MgScNiCu [F4̄3m, no. 216], Hf-on-Sc substitution (Hf_Sc), site fraction 1/8 | GGA-PBEsol | near-Fermi-level density of states (DOS, window half-width ≈ 0.4 eV): 0.654 states/eV per atom
Zr₃S₂Te₄ [P3m1, no. 156], Se-on-S substitution (Se_S) (site 1 of 2), 12.5% Se-doped | r2SCAN+D3(BJ) (remark: doubtful: the k-mesh, or the interpolation on it, may be too coarse) | near-Fermi-level density of states (DOS, window half-width ≈ 0.4 eV): 0.194 states/eV per atom